crystal & symmetry & system & theory & calculated band gap [eV] & experiment \\
\hline
Zn4Pt5Fe & P4/mmm & - & PBEsol+SOC & 0.00 & - \\
ScBi2AlO6 & P21/c & (010) surface, 5.6 Å film & HISS & 3.69 & - \\
Pb3SSe2 & P21/m & (100) surface, 14.8 Å film & HSEsol & 1.16 & - \\
TiSiGe & P2/c & (0 0 1) facet, film thickness 4.2 Å & PBEsol & 0.00 & - \\
ZrMgK2S4 & P2/m & - & r2SCAN & 1.55 & - \\
GaReSi & P4/nmm & (1 1 0) facet, film thickness 4.5 Å & HSEsol & 0.00 & - \\
Al6RuSi2 & P-62m & - & PBEsol+DMFT & 0.00 & - \\
α-Ga2O3 & R-3c & (11-20) surface, 7.5 Å film & r2SCAN & 2.23 & bulk Ga2O3 (α, corundum, R-3c): band gap = 5.1 eV \\
Hf2ZnO5 & Cmcm & - & PBE0@PBE & 6.60 & - \\
Mo3Ta5 & P4/mmm & (1 1 0) facet, film thickness 6.8 Å & HSE06 & 0.00 & - \\
MgHgSe2 & Pmn21 & - & HSE12s & 1.41 & - \\
Ni3Co3Mn & P6_3/m & - & HSE06 & 0.00 & - \\